DFT results

1. (101) face of alpha-cristobalite SiO₂ carrying 4.9 hydroxyls per square nanometre as single silanols, C atom (in C4H14N3Sn; bonded to 3 H and N; one of 4 alike) of the adsorbed product of the step O-Sn(NMe2)3* + NH3 → O-Sn(NH2)(NMe2)2* + HNMe2 (earlier: Sn(NMe2)4 binds at O-H and loses NMe2 as HNMe2), adsorption density 0.61 nm⁻²: PBEsol ΔSCF on r2SCAN+rVV10 geometries (remark: its lab check passed, but had no case like this; the product may have lower forms) C 1s XPS binding energy referred to the vacuum level of the surface before adsorption and calibrated to a single measured peak 291.29 eV